DFT results

Compound, Theory, Remark, Upper bound on log10(k_∞/cm³ molecule⁻¹ s⁻¹) at 100 °C, Upper bound on log10(k_∞/cm³ molecule⁻¹ s⁻¹) at 200 °C, Upper bound on log10(k_∞/cm³ molecule⁻¹ s⁻¹) at 300 °C, Upper bound on log10(k_∞/cm³ molecule⁻¹ s⁻¹) at 400 °C
the gas-phase ligand exchange TaH3Br2 + BH3 → TaH4Br + BH2Br, collision-limit rate theory on PBE0-D3(BJ)//ωB97X-D3(BJ), "not checked against measurements; no saddle was found, and the real rate may be far lower; the pair may be trapped as a complex", -24.7, -21.2, -18.9, -17.3